Simulation summary

S substituting for Si at the coincidence interface of tetragonal MoSi2(110) with bilayer graphene, solute on the most compressed Si site, 0.71 nm² per solute atom, 4:13 surface-cell match, 13.9° rotation, graphene strain 2.1% and 1.8% by r2SCAN+rVV10 (remark: not checked against measurements; an idealized interface, with no sites tried inside the graphene) → segregation energy from a substitutional site in bulk MoSi2 (negative if bound) -0.43 eV
MoSi2 (C11b), (103)[010] symmetric tilt GB, Al on Mo site, one solute per 0.99 nm² of GB, occupying the Mo site that is most compressed by r²SCAN (remark: not checked against measurements) → segregation energy from a substitutional site in bulk MoSi2 (negative if bound) 0.60 eV
Cu substituting for Si at the coincidence interface of tetragonal MoSi2(110) with β-Si3N4(0001), one solute atom per 0.53 nm², with Si3N4 strained 3.1% and 2.8% to fit a 3:1 surface-cell match at 29.9° rotation by GGA-PBEsol (remark: not checked against measurements; an idealized interface, with no sites tried inside the Si3N4) → segregation energy from a substitutional site in bulk MoSi2 (negative if bound) (most stable site) 0.22 eV
C in place of Si at the coincidence heterointerface of tetragonal MoSi2(110) and TiN(001), solute on the most open Si site, one per 1.06 nm², 6:12 cell match, 1.7° rotation, TiN strain 2.7% and -3.8% by r²SCAN (remark: not checked against measurements; an idealized interface, with no sites tried inside the TiN) → segregation energy from a substitutional site in bulk MoSi2 (negative if bound) -1.57 eV